At the HSE06 on r²SCAN geometries level, an O atom (bonded to 2 Ga and 1 Zn; 2.95 Å from the defect) at an O vacancy holding two H (charge 0; as two H on metals; the missing O was bonded to 1 Ga and 2 Zn; nearest metals Zn at 1.7 Å, Ga at 2.2 Å, Zn at 2.6 Å, Zn at 3.3 Å and Ga at 3.7 Å) in amorphous InGaZnO4 of low density (5.53 g/cm³) (remark: such values missed their lab check; a learned potential made the glass; includes a lasting rearrangement of the glass) shows a ¹⁷O quadrupolar coupling constant C_Q of 5.72 MHz.